DFT results

substitutional Zr at the Ti site 3.1 Å below the Si/Ti-terminated TiSi(210) surface, a > c > b by BEEF-vdW on rescaled rev-vdW-DF2 geometries (remark: the same calculation in rev-vdW-DF2 missed its lab check on pure metals) -> formation energy of substitutional Zr on the Ti site (referenced to the elemental solids) -0.12 eV, segregation energy E_seg with respect to the same type of site at a depth of 5.1 Å (negative if this site is favoured) -0.10 eV
2H-WSe2 [P63/mmc], Cl on Se's site next to O on Se's site, 2H polytype, at the measured lattice, charge +1, C3v symmetry by r²SCAN -> average O–W bond length over 3 bonds to the defect O 2.058 angstrom, average Cl–W bond length over 3 bonds to the defect Cl 2.491 angstrom, total spin moment m_spin 0 Bohr magnetons
hydroxylated wurtzite ZnO(10-10), with 3.0 terminal OH, 3.0 bridging OH and 3.0 H2O per nm², B atom (in BCl2; bonded to 2 Cl, and to 2 O of the surface) of the adsorbed product of the step O-H* + BCl3 → O-BCl2* + HCl, coverage 0.75 per nm² by HSE06 ΔSCF on r2SCAN+rVV10 geometries (remark: not checked against measurements; the product may have lower forms) -> B 1s chemical shift referenced to the boron atom bonded to 3 Cl in the free BCl₃ molecule -2.36 eV
W on Hf's site near the interface of amorphous HfO2 on monolayer WS2, 2.8 Å into the amorphous HfO2 from interface 1, at a site bonded to 6 O by HSE06+D3(BJ) (remark: one site in one model; shallow levels aren't counted) -> charge state of lowest formation energy for EF at the WS₂ monolayer VBM 2 e, stable charge state with the Fermi level at the conduction band minimum of monolayer WS₂ 1 e
V-doped SiGe (F-43m, 3.7×10²⁰ cm⁻³, 1.56% of Ge sites substituted), chemically ordered alloy, periodic neutral impurities, r2SCAN lattice of the undoped host, spin-orbit coupling neglected by r²SCAN (remark: not checked against measurements) -> E_VBM − EF 0.145 eV, Fermi level position below the conduction band minimum 0.981 eV
LaCl₃ (101̄0) surface, reaction La(PEt3)* + PEt3(g) → La(PEt3)2* at a top La atom (originally bonded to 8 Cl), 1.96 nm² supercell by r2SCAN+rVV10 (remark: not checked against measurements; a state may be metastable) -> reaction energy of the ligand uptake step -0.35 eV
rutile SnO₂ [P4₂/mnm, no. 136], pair made of a substitutional Al impurity at the Sn site and a substitutional Al impurity at the Sn site, charge 0, spin 1, about C1 symmetry, nucleus: Al with 6 O at 1.84 to 2.12 Å, part of the defect, 2.12 Å from the atom with the most spin by r2SCAN on HSE06 geometries (remark: the isotropic part lacks core polarization) -> ²⁷Al isotropic hyperfine coupling constant -13.2 MHz, ²⁷Al anisotropic hyperfine constant b (A∥ = a + 2b) -0.31 MHz
CH₃C(O)O* → CH₂C(O)O* + H* on Rh(100) by rev-vdW-DF2 (remark: not checked against measurements) -> ΔE of reaction with adsorbates at infinite separation -0.01 eV